Simulation summary

Task: estimate the r2SCAN result for a (21-31)-oriented surface of Sr3Pd2P3 (P-62m).
Answer: specific surface energy 0.87 J/m2

Q: What does r2SCAN give for a (011)-oriented surface of orthorhombic dicalcium silicide?
A: The specific surface energy is 0.80 J/m2.

Q: What does r2SCAN give for a (010)-oriented surface of CaCuGa4 (Cmcm)?
A: The specific surface energy is 0.82 J/m2.

Q: What does r2SCAN+rVV10 give for a (102)-oriented surface of MgCdTe2 (P-4m2)?
A: The specific surface energy is 0.57 J/m2.

Task: estimate the r2SCAN result for a (101)-oriented surface of strontium pyroniobate (P-1).
Answer: specific surface energy 0.68 J/m2

Task: estimate the r2SCAN result for a (10-5)-oriented surface of K4NaNb5O15 (Pm) (remark: may be polar).
Answer: specific surface energy 0.78 J/m2

Q: What does r2SCAN give for a (101)-oriented surface of Ca2Pd2In (C2/c)?
A: The specific surface energy is 0.85 J/m2.

Task: estimate the r2SCAN result for a (041)-oriented surface of Ti3TlN (Cmcm).
Answer: specific surface energy 1.89 J/m2

Q: What does r2SCAN+rVV10 give for a (101)-oriented surface of Mg3SeS2 (Cc)?
A: The specific surface energy is 0.72 J/m2.

Task: estimate the r2SCAN+rVV10 result for a (01-12)-oriented surface of Mg2Ni2Sn (P-3m1) (no spin).
Answer: specific surface energy 1.25 J/m2

Q: What does r2SCAN give for a (010)-oriented surface of InAsTe3 (P21/c)?
A: The specific surface energy is 0.08 J/m2.

Task: estimate the r2SCAN result for a (021)-oriented surface of GaAl7N8 (Cm).
Answer: specific surface energy 2.36 J/m2

Q: What does r2SCAN+rVV10 give for the (11-20) surface of Fe12As5 (R32)?
A: The specific surface energy is 1.43 J/m2.

Q: What does r2SCAN give for a (101)-oriented surface of CuInTeS (I212121)?
A: The specific surface energy is 0.35 J/m2.

Q: What does r2SCAN give for the (010) surface of Sr5Bi2Sb2 (Cmce)?
A: The specific surface energy is 0.54 J/m2.

Task: estimate the r2SCAN result for a (011)-oriented surface of MoPt3 (Pmmn).
Answer: specific surface energy 2.30 J/m2

Task: estimate the r2SCAN result for the (110) surface of Co5Ni3 (Cmmm).
Answer: specific surface energy 2.65 J/m2

Q: What does r2SCAN give for a (102)-oriented surface of HZO (P21)?
A: The specific surface energy is 1.50 J/m2.

Q: What does r2SCAN give for a (100)-oriented surface of cubic nickel diphosphide (no spin)?
A: The specific surface energy is 1.14 J/m2.

Q: What does r2SCAN give for a (20-23)-oriented surface of Nb2Fe3Al (P63/mmc)?
A: The specific surface energy is 2.69 J/m2.

Task: estimate the r2SCAN result for the (221) surface of Ta4NiAl (P4/mcc) (no spin).
Answer: specific surface energy 2.77 J/m2

Task: estimate the r2SCAN+rVV10 result for the (11-1) surface of Rh2In5 (C2/m).
Answer: specific surface energy 1.18 J/m2

Task: estimate the r2SCAN result for a (10-10)-oriented surface of Sr5Al5Sn (P-6m2).
Answer: specific surface energy 0.75 J/m2

Q: What does r2SCAN+rVV10 give for a (10-1)-oriented surface of KSbSe2 (P-1)?
A: The specific surface energy is 0.27 J/m2.